Calculated properties

An O atom (bonded to 4 In; 3.67 Å from the defect) at interstitial H (charge +1; as a hydroxyl; nearest metals Ga at 2.3 Å, Zn at 2.5 Å, Ga at 2.7 Å, In at 2.7 Å and Ga at 3.0 Å) in amorphous In-Ga-Zn oxide (In:Ga:Zn = 3:2:1) was studied in DFT-r2SCAN (remark: such values missed their lab check; a learned potential made the glass), where its quadrupole coupling C_Q of ¹⁷O equals 4.08 MHz and its field-gradient asymmetry η equals 0.21.

Within DFT-PBEsol, the band of the C-C stretch of CH bonded to two C and Ru (mixed with the skeletal bend at Ru bonded to two C and 9 Ru; bend of CH bonded to two C and Ru; the 3rd highest in wavenumber of 4 such; one mode per cell) at the reacting site after the step C5H5* → C5H4* + H* (earlier: Cp is adsorbed alone) on bare Ru(0001) (1.0 nm² cell) (remark: such values missed their lab check in r2SCAN+rVV10; the product may have lower forms) is found to have a harmonic wavenumber of 986 cm-1.

Within HISS, O_i point defect near the interface of a-HfO2 on a-InGaZn4O7 (on the a-InGaZn4O7 side, 4.0 Å from interface 2, bonds: 1 O at charge +2, 4 Zn at charge -2) (remark: one site in one model; not converged with the cell's size; the same calculation in HSE06 missed its lab check) is found to have a transition level above valence band of amorphous InGaZn4O7 (+2/+1) of 1.45 eV and a transition level above valence band of amorphous InGaZn4O7 (+1/0) of 1.59 eV.

A surface F atom (bonded to Zr of the adsorbate; 0.1 Å above the adsorbate-free surface's top heavy atom) beside reacted ZrCl4 (split into Cl3FZr (with F from the slab, on F) and Cl (on Si)) on fluorine-passivated Si(111) surface with one F per outermost Si atom (adsorbate coverage of 0.87 per nm²) was studied in PBEsol ΔSCF on r2SCAN+rVV10 geometries (remark: its lab check passed, but had no case like this; an idealized termination; other products may be lower), where its core-level F 1s binding energy (from the vacuum level of the adsorbate-free surface, calibrated to one measured line) equals 691.01 eV.

Within PBEsol on r2SCAN geometries, La migration by the vacancy mechanism in Ni3Si (Pm-3m) (on Ni's site, paired with a vacancy of Ni) (remark: not checked against measurements; the host rearranges differently round the pair and the lone vacancy; in the lowest pair an atom of Si has filled the Ni vacancy and left its own site empty) is found to have a solute-vacancy binding energy (positive if they attract) of 2.33 eV.

Within HSE06 on r2SCAN geometries, an In atom (bonded to 5 O; 3.97 Å from the defect) at interstitial H (charge +1; as a hydroxyl; nearest metals In at 2.5 Å, In at 2.6 Å, Zn at 2.7 Å, In at 2.8 Å and Zn at 2.9 Å) in amorphous In-Zn oxide (In:Zn = 2:1) (remark: such values missed their lab check, which had only other elements; a learned potential made the glass) is found to have a quadrupole coupling C_Q of ¹¹⁵In of 168 MHz.

The band of the antisymmetric N-H stretch of weakly hydrogen-bonded NH2 bonded to Si (3 modes per cell) at the reacting site before the step N-H* + Si(nPr)(OMe)3 → N-Si(nPr)(OMe)2* + MeOH on NH2/NH-terminated β-Si3N4(0001) (6.0 NH2 nm⁻², 6.0 NH nm⁻²) (computational cell 1.5 nm² in area) was studied in rev-vdW-DF2 (remark: not checked against measurements), where its infrared intensity (per cell, field normal to the surface) equals 11 km/mol.

a parallel bilayer of MoSi2N4 in AbBcBbA AbBcBbA stacking (out-of-plane pressure of 8 GPa, stacking labeled bottom to top, anions in uppercase) was studied in optB86b-vdW (remark: not checked against measurements), where its energy (enthalpy) relative to AbBcBbA BcCaCcB stacking equals 212.70 meV per unit cell and its interlayer spacing between the facing atomic planes equals 2.977 Å.

substitutional Zn on an Hf site near the amorphous HfO2/amorphous InGa3Zn2O8 interface (5.6 Å deep in the a-HfO2 layer measured from interface 2, bonded to 7 O) was studied in DFT-r2SCAN (remark: one site in one model; a metastable level in HSE06; the glass itself may hold the carrier; includes a wider rearrangement of the stack; involves a charge at which the stack's own anions bond to each other; not converged with the cell's size; the same calculation in HSE06 missed its lab check), where its transition level above valence band of amorphous InGa3Zn2O8 (0/-1) equals 0.42 eV.

Within r2SCAN+rVV10, a shorted capacitor of polar (Pca21) HfO2 (001) between W(110) electrodes (8 cation planes thick, bcc W strained to fit the film, abrupt single-domain model, polarization counted from cubic fluorite, with 1/2 N added for each outermost cation at its top interface, polarized toward the top interface, planes counted from the interface that the polarization points away from) (remark: not checked against measurements) is found to have a mean cation Bader charge in cation plane 7 of 2.65 e and a mean cation Bader charge in cation plane 8 of 2.44 e.

Al replacing Ge next to N replacing O (Al_Ge–N_O) in hexagonal germanium dioxide (charge +1, spin 1/2, about C1 symmetry, nucleus: Ge with 3 O at 1.72 to 1.77 Å and 1 N at 1.92 Å, 1.92 Å from the atom with the most spin) was studied in r2SCAN on HSE06 geometries (remark: the isotropic part lacks core polarization), where its isotropic ⁷³Ge hyperfine coupling a equals 11.2 MHz and its axial ⁷³Ge hyperfine coupling b (A∥ = a + 2b) equals 0.70 MHz.

an isolated slab with 8 metal-atom layers built from bulk ferroelectric Pca21 Hf0.5Zr0.5O2 in the (101) orientation (polar axis along c, alternating Hf and Zr planes, 3 HF adsorbed per 37 Å² surface cell on each side) was studied in r2SCAN+rVV10 (remark: not checked against measurements; includes the effect of the field from its faces' net charge; it may have no barrier to the lower form; only metastable), where its excess stress per face along the cell's 5.04 Å edge (positive if tensile) equals -1.09 N/m, its excess stress per face perpendicular to the cell's 5.04 Å edge (positive if tensile) equals -0.41 N/m and its magnitude of the shear excess stress per face along the cell's 5.04 Å edge equals 0.46 N/m.

Within r2SCAN+rVV10, the reaction O-AlMeCl* + OH → O-AlCl(CH2)* + H2O (hydrogen abstraction by a radical; following O-H* + AlMe2Cl → O-AlMeCl* + CH4; the grafted Al is bonded to one O and one OH of the surface) on α-cristobalite SiO2(101) at a hydroxyl coverage of 4.9 nm⁻² (one OH per silanol Si) (simulation box cross-sectional area: 1.63 nm2) is found to have a change in the cell's outward dipole (after the step, with any gaseous product gone, from the surface before the step) of 0.00 e Å.

the reaction SiH2I2* → SiH2I* + I* on Si-terminated tetragonal MoSi2(112) precovered with 4.0 PF3 per nm² (1.24 nm² cell) was studied in harmonic transition-state theory on r2SCAN+rVV10//rev-vdW-DF2 (remark: the same calculation in rev-vdW-DF2 missed its lab check on clean surfaces' barriers; the surface itself rearranges; the layer rearranges into a lower form than its reference; an adsorbed state may be short-lived; the layer has a lower arrangement that the search missed; counts from the reactant's rearranged layer; the top may be too high, as its layer is in a higher form than the reactant's; the search may have missed a lower arrangement of the layer; only an estimate, as no saddle converged), where its log10 of the forward rate constant in s⁻¹ (200 °C) equals 9.2, its log10 of the forward rate constant in s⁻¹ (300 °C) equals 9.6 and its log10 of the forward rate constant in s⁻¹ (400 °C) equals 9.9.

A hydroxyl's O at interstitial H (charge +1) in amorphous indium-gallium oxide (2:1 In:Ga) was studied in LAK with a full core hole on r2SCAN geometries (remark: such values missed their lab check; a learned potential made the glass; some sites include a lasting rearrangement of the glass), where its scatter (1σ) of the centroid of the O K-edge absorption (over 33 sites) equals 0.34 eV, its centroid of the O K-edge absorption (over 528 to 548 eV, with 1 eV broadening, calibrated to ZnO's measured peak, mean over the 7 sites where it's bonded to 2 In) equals 539.21 eV, its centroid of the O K-edge absorption (over 528 to 548 eV, with 1 eV broadening, calibrated to ZnO's measured peak, mean over the 4 sites where it's bonded to 2 In and 1 Ga) equals 539.29 eV, its centroid of the O K-edge absorption (over 528 to 548 eV, with 1 eV broadening, calibrated to ZnO's measured peak, mean over the 11 sites where it's bonded to 3 In) equals 539.39 eV, its centroid of the O K-edge absorption (over 528 to 548 eV, with 1 eV broadening, calibrated to ZnO's measured peak, mean over the 3 sites where it's bonded to 1 In and 1 Ga) equals 539.46 eV and its centroid of the O K-edge absorption (over 528 to 548 eV, with 1 eV broadening, calibrated to ZnO's measured peak, mean over the 7 sites where it's bonded to 1 In and 2 Ga) equals 539.74 eV.

An O atom (bonded to 1 Ga and 2 Zn; 2.56 Å from the defect) at an O vacancy holding one H (charge +1; as H on metal; the missing O was bonded to 1 Ga and 3 Zn; nearest metals Ga at 1.7 Å, Zn at 2.2 Å, Zn at 2.3 Å, Zn at 2.6 Å and Zn at 3.4 Å) in amorphous gallium-zinc oxide (1:2 Ga:Zn) was studied in DFT-r2SCAN (remark: not checked against measurements; a learned potential made the glass; without the cell's charged background, about 0.2 eV higher per unit of positive charge; with the core hole its sign may differ), where its initial-state O 1s binding-energy shift (relative to its element's mean in the defect-free film) equals 0.01 eV and its initial-state O 1s binding-energy shift (relative to the same atom without the defect) equals 0.12 eV.

Within DFT-HSE06, a V_Si defect near SiO2-covered Si(001) (model 3) (0.5 Å into the Si from interface 1, at a site bonded to 4 Si) (remark: one site in one model; one charge is only metastable; includes a wider rearrangement of the stack; this method missed its lab check; includes rebonding) is found to have a vertical level above valence band of Si (charge -1 to 0) of 1.07 eV, a relaxation energy after the vertical transition (charge -1 to 0) of 0.83 eV and a mass-weighted displacement ΔQ between the charge states (0/-1) of 11.0 amu^½ Å.

Within BEEF-vdW on rev-vdW-DF2 geometries, an ordered monolayer of the carboxylic acid C7H6O2 (R-COOH → RCOO* + ½ H2, R = phenyl) on pristine Ta-terminated θ-TaN (0001) surface (1-molecule cell, 3.36 molecules/nm²) (remark: not checked against measurements) is found to have a work function of the uncoated surface of 5.25 eV.

a single Rh adatom at a B step (with a triangular microfacet) of Ag(111) was studied in RPBE (remark: the same calculation in r2SCAN+rVV10 missed its lab check on barriers; the adatom is metastable, as it's lower once it enters or rearranges the surface), where its hopping barrier on the upper terrace equals 0.065 eV, its hopping barrier along the step's foot equals 0.381 eV, its barrier for descending the step by a hop, from its upper edge equals 0.635 eV, its Ehrlich-Schwoebel barrier by a hop (descent saddle less terrace saddle) equals 0.505 eV, its barrier for descending the step by exchange, from its upper edge equals 0.004 eV and its Ehrlich-Schwoebel barrier by exchange (descent saddle less terrace saddle) equals -0.126 eV.

the gas-phase abstraction Ru(cymene)(tmm) + F → Ru(cyclo[C(CH(CH3)2)CHCHC(CH2)CHCH])(tmm) + HF (cymene: p-cymene, tmm: trimethylenemethane) was studied in transition-state theory with Eckart tunneling on PBE0-D3(BJ)//ωB97X-D3(BJ) (remark: not checked against measurements; in ωB97M-V at 300 °C it's limited by collisions, so only an upper bound; overstated, as the saddle lies below the reactants), where its log10 of the rate constant in cm³ molecule⁻¹ s⁻¹ (100 °C, high-pressure limit) equals -9.3, its log10 of the rate constant in cm³ molecule⁻¹ s⁻¹ (200 °C, high-pressure limit) equals -9.2, its log10 of the rate constant in cm³ molecule⁻¹ s⁻¹ (300 °C, high-pressure limit) equals -9.2 and its log10 of the rate constant in cm³ molecule⁻¹ s⁻¹ (400 °C, high-pressure limit) equals -9.2.

*CH3CH2C → *CH3CHC + *H on Mo5Si3(110) (Si-terminated) was studied in RPBE//rev-vdW-DF2 (remark: not checked against measurements), where its reaction energy (each species adsorbed separately) equals 0.12 eV.

The O self-interstitial next to the O self-interstitial (O_i–O_i) in hexagonal lanthanum oxide (charge -2, at a 6-fold site of O, C1 symmetry, local vibrational mode: the 4th highest of 6) was studied in DFT-r2SCAN (remark: its lab check passed, but had no case like this; may lie within the host's longitudinal optical band), where its harmonic wavenumber equals 576 cm-1 and its harmonic wavenumber (¹⁸O in place of ¹⁶O at both of the defect's O) equals 573 cm-1.

The reaction Sr-O + HF → Sr-F + H-O of one molecule with one Sr-O bond in non-crystalline SrTiO3 (at one 2.55 Å bond picked for a low transition state, with the attacked Sr bonded to 6 O, and the leaving O to 1 Ti and 3 Sr at angles of 93°, 100° and 143° to the bond, in the product) was studied in r2SCAN+rVV10 (remark: a learned potential made the glass; other bonds change too; the molecule falls apart with no barrier; the attacked bond doesn't fully break), where its distance from the attacked Sr to the leaving O equals 2.64 Å, its distance from the attacked Sr to the molecule's F equals 2.68 Å, its distance from the molecule's F to the transferred H equals 1.61 Å and its distance from the leaving O to the transferred H equals 1.00 Å.

An O atom (neighbours Zn at 1.98 Å (which has 4 O), Zn at 1.98 Å (4 O), Zn at 2.07 Å (4 O), In at 2.17 Å (5 O); 2.45 Å from the defect) at an O vacancy holding one H (charge +1; as H on metal; the missing O was bonded to 2 In and 2 Zn; nearest metals In at 1.8 Å, In at 2.1 Å, Zn at 2.4 Å, Zn at 2.7 Å and Zn at 2.9 Å) in amorphous In-Ga-Zn oxide (In:Ga:Zn = 5:1:6) was studied in DFT-r2SCAN (remark: such values missed their lab check; a learned potential made the glass; includes a lasting rearrangement of the glass), where its quadrupole coupling C_Q of ¹⁷O equals 2.47 MHz and its field-gradient asymmetry η equals 0.49.

the reaction Cu(hfac)(cod)(g) + 1/2 CH3CH2OH(g) → Cu(s) + Hhfac(g) + cod(g) + 1/2 CH3CHO(g) (Hhfac: hexafluoroacetylacetone (enol), cod: 1,5-cyclooctadiene, hfac: hexafluoroacetylacetonate) was studied in r2SCAN+rVV10//rev-vdW-DF2 (remark: this method missed its lab check, putting depositions too far uphill), where its electronic reaction energy equals 0.56 eV, its reaction free energy with each gas at 1 bar (200 °C) equals -0.37 eV, its reaction free energy with each gas at 1 bar (300 °C) equals -0.55 eV and its reaction free energy with each gas at 1 bar (400 °C) equals -0.72 eV.

Within ωB97M-V//ωB97X-D3(BJ), the gas-phase dissociative ionization e⁻ + Ti(NMe2)3(OSiH3) → Ti(NMe2)3 + SiH3O⁺ (rearranged) + 2 e⁻ (remark: not checked against measurements) is found to have a thermochemical threshold energy at 0 K of 11.37 eV.

the reaction RuCl2* → RuCl* + Cl* on Ru/Si-terminated CsCl-type RuSi(110) precovered with 14.4 Si per nm² (slab area 0.97 × 10⁻¹⁴ cm² per cell) was studied in rev-vdW-DF2 (remark: this method missed its lab check on clean surfaces' barriers; the saddle has no imaginary mode on a rigid slab; a lower path, on which other bonds change too, may exist), where its energy of the transition state less that on the clean surface, both relative to the gas equals -1.32 eV.

Interstitial Pd in zinc-blende CdTe (F-43m) was studied in DD-RSH-CAM (remark: a lower state may be missing; this method missed its lab check on levels), where its zero phonon line (electron capture at charge +1) equals 1.54 eV, its relaxation energy (electron capture at charge +1) equals 0.23 eV, its mean phonon energy (electron capture at charge +1) equals 15 meV, its lower bound on the Huang Rhys factor (electron capture at charge +1) equals 15.0, its classical barrier to nonradiative capture (electron capture at charge +1) equals 1.92 eV and its emission peak if radiative (electron capture at charge +1) equals 1.32 eV.

The band of the bend of NH bonded to C and Si (the lower in wavenumber of 2 such; one mode per cell) at the reacting site before the step O-H* + O-SiH2(NHtBu)* → (O)2SiH2* + tBuNH2 (earlier: SiH2(NHtBu)2 binds at O-H and loses NHtBu as tBuNH2) on a-InGaZnO4 (6.9 OH/nm²) (computational cell 1.2 nm² in area) was studied in rev-vdW-DF2 (remark: such values missed their lab check in r2SCAN+rVV10; one small patch, and a learned potential made the glass), where its harmonic wavenumber equals 859 cm-1.

A free-standing 0.81 nm diameter [100] nanowire of Al3Hf (I4/mmm) (D022 structure, 12 atoms per repeat, as Al9Hf3) was studied in DFT-r2SCAN (remark: magnetic here, unlike the bulk, perhaps spuriously), where its mean change in bond length on relaxing from the ideal cut equals -2.3 % and its largest distance between nuclei across the wire equals 6.5 Å.

Within DFT-r2SCAN, diffusion of interstitial Li in niobium nitride (NbN) (P-6m2) is found to have a Bader charge of Li (at the transition state) of 0.75 e, a magnetic moment of Li (at the transition state) of 0 μB, a relaxation volume (at the transition state) of 10.6 Å³, a shortest Li-N distance (at the transition state) of 1.63 Å and a shortest Li-Nb distance (at the transition state) of 1.89 Å.

Within ωB97X-D3(BJ), the gas-phase insertion Pt(CH3)3Cp + SiF2 → Pt(SiF2CH3)(CH3)2Cp (remark: spin-contaminated) is found to have an activation entropy at 298 K and 1 bar (from separated reactants, singlet path) of -181.9 J/(mol K) and a zero-point contribution to the activation enthalpy (from separated reactants, singlet path) of 1.0 kJ/mol.